compound	case	theory	result
[Hf(C₇H₃NO₄)(OH)₂(H₂O)₂](aq)	pentagonal bipyramidal, singlet, ligand bound by 2 carboxyl O and 1 ring N; ligand, in any protonation state: dipicolinate	ωB97M-V/SMD//B3LYP-D4 with no outer waters	partial charge on Hf from IAO population analysis 1.70 e; intrinsic atomic orbital charge on the dipicolinate ligand -1.16 e; mean partial charge per coordinated hydroxide in the intrinsic atomic orbital basis -0.47 e; average IAO charge per water ligand 0.20 e; q_IAO(most positive H) 0.447 e
[Hf(C₆H₅O₃)(OH)(H₂O)₄]²⁺ dissolved in water	pentagonal bipyramidal, singlet, ligand bound by 1 carbonyl O and 1 phenolic O; ligand, in any protonation state: maltolate	ωB97M-V/SMD//B3LYP-D4 with no outer waters	partial charge on Hf from IAO population analysis 1.75 e; intrinsic atomic orbital charge on the maltolate ligand -0.28 e; average IAO charge per water ligand 0.22 e; intrinsic atomic orbital (IAO) charge of the hydroxo ligand -0.35 e; q_IAO(most positive H) 0.450 e